{"formula": "(001) TiNb4C4 surface", "sg": "I4/m", "case": "d_slab = 6.7 Å", "xc": "r2SCAN+SOC", "remark": "doubtful", "density of electronic states g(E) within roughly 0.2 eV on either side of the Fermi level [states/eV per atom]": 0.349}
{"formula": "Sc2O", "case": "slab model of the (101) surface, approximately 12 Å thick, with Ga on the outermost Sc sites", "xc": "DFT-HSE06", "density of electronic states g(E) within roughly 0.2 eV on either side of the Fermi level [states/eV per atom]": 0.425}
{"formula": "(001) ZrTa5Mo6 surface", "sg": "Immm", "case": "d_slab = 6.8 Å", "xc": "HSE03", "density of electronic states g(E) within roughly 0.2 eV on either side of the Fermi level [states/eV per atom]": 0.880}
{"formula": "Mg3Y3PtPd2", "sg": "P-62m", "xc": "DFT-r2SCAN", "density of electronic states g(E) within roughly 0.2 eV on either side of the Fermi level [states/eV per atom]": 0.693}
{"formula": "V5Se4", "sg": "I4/m", "xc": "OFR2", "density of electronic states g(E) within roughly 0.2 eV on either side of the Fermi level [states/eV per atom]": 0.736}
{"formula": "(11-20) YCuSi surface", "sg": "P-6m2", "case": "d_slab = 4.1 Å", "xc": "r2SCAN+SOC", "density of electronic states g(E) within roughly 0.2 eV on either side of the Fermi level [states/eV per atom]": 0.432}
{"formula": "CaAuGa", "case": "slab model of the (100) surface, thickness t ≈ 8 Å (ordered-cell indices), Ba substitution at the outermost Ca sites", "xc": "DFT-HSE06", "density of electronic states g(E) within roughly 0.2 eV on either side of the Fermi level [states/eV per atom]": 0.417}
{"formula": "(10-10) YIrBi surface", "sg": "P-62m", "case": "d_slab = 19.7 Å", "xc": "vdW-DF-cx", "density of electronic states g(E) within roughly 0.2 eV on either side of the Fermi level [states/eV per atom]": 0.564}
{"formula": "ZrPd2In", "case": "slab model of the (110) surface, approximately 9 Å thick, with Cd on the outermost In sites", "xc": "DFT-HSE06", "density of electronic states g(E) within roughly 0.2 eV on either side of the Fermi level [states/eV per atom]": 0.409}
{"formula": "ScCuB", "sg": "Cmcm", "case": "(100) surface, 5.1 Å film", "xc": "DFT-r2SCAN", "remark": "doubtful", "density of electronic states g(E) within roughly 0.2 eV on either side of the Fermi level [states/eV per atom]": 0.551}
{"formula": "La3Bi7", "case": "slab model of the (010) surface, ~13 Å thick", "xc": "DFT-HSE06", "density of electronic states g(E) within roughly 0.2 eV on either side of the Fermi level [states/eV per atom]": 0.433}
{"formula": "LaRuAsO", "sg": "P4/nmm", "case": "(100) surface, 6.1 Å film", "xc": "DFT-r2SCAN", "density of electronic states g(E) within roughly 0.2 eV on either side of the Fermi level [states/eV per atom]": 0.512}